Within r2SCAN+U, CrAsO4 (Pnma) (remark: the magnetic order is undecided) is found to have a largest atomic magnetic moment of 2.41 μ_B and a saturation magnetic polarisation J_s of 0.52 T.